Crystal & Case & Functional & Remark & Result \\
\hline
reaction acac* → CH3C(CH)O* + CH3CO* on Al/Ru-terminated RuAl(110) & acac: acetylacetonate & harmonic transition-state theory on rev-vdW-DF2 & this method missed its lab check on barriers & log10 of the forward rate constant in s⁻¹ (200 °C) 6.1; log10 of the forward rate constant in s⁻¹ (300 °C) 7.4; log10 of the forward rate constant in s⁻¹ (400 °C) 8.3; log10 of the backward rate constant in s⁻¹ (300 °C, per site at unit coverages) 2.9 \\
reaction Ni(CH2CHCH2)(Cp)* → Ni(CH2CCH2)(Cp)* + H* on Ni-terminated δ-Ni2Si(100) (axes b < a < c) precovered with 4.8 I per nm² & 1.05 nm² surface supercell & harmonic transition-state theory on optB88-vdW//rev-vdW-DF2 & the same calculation in rev-vdW-DF2 missed its lab check on clean surfaces' barriers; the barrier may be too high, as the path starts above the reactants' lowest state; the layer rearranges into a higher form than its reference, and a lower one may exist; a lower path may have been missed; may be too fast, as any rise to the separated fragments isn't counted & log10 of the forward rate constant in s⁻¹ (200 °C) 1.2; log10 of the forward rate constant in s⁻¹ (300 °C) 3.3; log10 of the forward rate constant in s⁻¹ (400 °C) 4.8 \\
cyclo[CH$_{2}$CH$_{2}$CH$_{2}$CH$_{2}$CH](a) → cyclo[CH$_{2}$CH$_{2}$CH$_{2}$CHCH](a) + H(a) step on a Mo$_{5}$Si$_{3}$(110) slab with Si termination & - & harmonic transition-state theory on RPBE//rev-vdW-DF2 & - & log10 of the forward rate constant in s⁻¹ (200 °C) 0.4; log10 of the forward rate constant in s⁻¹ (300 °C) 2.5; log10 of the forward rate constant in s⁻¹ (400 °C) 4.0; log10 of the backward rate constant in s⁻¹ (300 °C, per site at unit coverages) -0.2 \\
elementary step SiHF$_{2}$* → SiHF* + F* on the Si-terminated ZrSi$_{2}$(021) surface, axes c < a < b & - & harmonic transition-state theory on optB88-vdW//rev-vdW-DF2 & the same calculation in rev-vdW-DF2 missed its lab check on barriers & log10 of the forward rate constant in s⁻¹ (200 °C) 2.1; log10 of the forward rate constant in s⁻¹ (300 °C) 3.9; log10 of the forward rate constant in s⁻¹ (400 °C) 5.1; log10 of the backward rate constant in s⁻¹ (300 °C, per site at unit coverages) 3.9 \\
reaction SiCl$_{4}$* → SiCl$_{3}$* + Cl* on Co/Si-terminated CoSi(100) precovered with 1.9 (EtCp) per nm² & 1.56 nm² surface supercell & harmonic transition-state theory on rev-vdW-DF2 & this method missed its lab check on clean surfaces' barriers; DFT didn't follow the whole path; may be too fast, as any rise to the separated fragments isn't counted & log10 of the forward rate constant in s⁻¹ (200 °C) 8.5; log10 of the forward rate constant in s⁻¹ (300 °C) 9.2; log10 of the forward rate constant in s⁻¹ (400 °C) 9.7 \\
decomposition of adsorbed hexafluoroacetylacetonate to adsorbed CF$_{3}$C(O)CC(CF$_{3}$)O and adsorbed H on Rh(100) & hfac: hexafluoroacetylacetonate & harmonic transition-state theory on rev-vdW-DF2 & this method missed its lab check on barriers & log10 of the forward rate constant in s⁻¹ (200 °C) 8.5; log10 of the forward rate constant in s⁻¹ (300 °C) 9.4; log10 of the forward rate constant in s⁻¹ (400 °C) 9.9; log10 of the backward rate constant in s⁻¹ (300 °C, per site at unit coverages) 5.5 \\
dissociation of adsorbed CH$_{2}$NH into adsorbed CH$_{2}$ and NH on the Al-terminated Ni$_{2}$Al$_{3}$(10$\bar{1}$1) surface & - & harmonic transition-state theory on r2SCAN+rVV10//rev-vdW-DF2 & the same calculation in rev-vdW-DF2 missed its lab check on barriers & log10 of the forward rate constant in s⁻¹ (200 °C) -1.0; log10 of the forward rate constant in s⁻¹ (300 °C) 1.6; log10 of the forward rate constant in s⁻¹ (400 °C) 3.4; log10 of the backward rate constant in s⁻¹ (300 °C, per site at unit coverages) -7.4; log10 of the reaction probability per collision from the gas (300 °C) 0.0 \\
the reaction Si3H8* → SiH3SiH2SiH2* + H* on Si-terminated IrSi(011) (axes b < a < c) precovered with 7.6 Si per nm² & 1.57 nm² cell & harmonic transition-state theory on RPBE//rev-vdW-DF2 & the reactant is unbound in this method, so this means little & log10 of the forward rate constant in s⁻¹ (200 °C) 8.2; log10 of the forward rate constant in s⁻¹ (300 °C) 8.9; log10 of the forward rate constant in s⁻¹ (400 °C) 9.3 \\
reaction NiCp2* → Ni(cyclo[CCHCHCHCH])(Cp)* + H* on Ni/Si-terminated NiSi(010) (axes b < a < c) & - & harmonic transition-state theory on r2SCAN+rVV10//rev-vdW-DF2 & the same calculation in rev-vdW-DF2 missed its lab check on barriers & log10 of the forward rate constant in s⁻¹ (200 °C) 4.7; log10 of the forward rate constant in s⁻¹ (300 °C) 6.2; log10 of the forward rate constant in s⁻¹ (400 °C) 7.2; log10 of the reaction probability per collision from the gas (300 °C) 0.0 \\
the reaction MoF6* + Si* → MoF5* + SiF* on Mo/Si-terminated tetragonal MoSi2(110) & - & harmonic transition-state theory on optB88-vdW//rev-vdW-DF2 & the same calculation in rev-vdW-DF2 missed its lab check on barriers; a lower path, on which other bonds change too, may exist; the barrier may be too low, as DFT didn't follow the whole path & log10 of the forward rate constant in s⁻¹ (200 °C, per site at unit coverages) 5.4; log10 of the forward rate constant in s⁻¹ (300 °C, per site at unit coverages) 6.8; log10 of the forward rate constant in s⁻¹ (400 °C, per site at unit coverages) 7.7; log10 of the backward rate constant in s⁻¹ (300 °C, per site at unit coverages) -7.9 \\
Hf(N(CH$_{3}$)$_{2}$)4(NH$_{2}$)* ⟶ Hf(N(CH$_{3}$)$_{2}$)4* + NH$_{2}$* at the Hf/N-terminated HfN(100) surface & - & harmonic transition-state theory on rev-vdW-DF2 & this method missed its lab check on barriers & log10 of the forward rate constant in s⁻¹ (200 °C) 2.4; log10 of the forward rate constant in s⁻¹ (300 °C) 4.3; log10 of the forward rate constant in s⁻¹ (400 °C) 5.7; log10 of the backward rate constant in s⁻¹ (300 °C, per site at unit coverages) 8.9 \\
reaction Co(iPr-dad)2* → Co(iPr-dad)* + iPr-dad* on Si-terminated CoSi2(111) precovered with 16.1 Si per nm² & 1.49 nm² cell, iPr-dad: 1,4-diisopropyl-1,4-diazabutadiene & harmonic transition-state theory on r2SCAN+rVV10//rev-vdW-DF2 & the same calculation in rev-vdW-DF2 missed its lab check on clean surfaces' barriers; the surface itself rearranges; only an estimate, as no saddle converged; may be too fast, as any rise to the separated fragments isn't counted & log10 of the forward rate constant in s⁻¹ (200 °C) -5.1; log10 of the forward rate constant in s⁻¹ (300 °C) -2.0; log10 of the forward rate constant in s⁻¹ (400 °C) 0.1; log10 of the reaction probability per collision from the gas (300 °C) -8.6 \\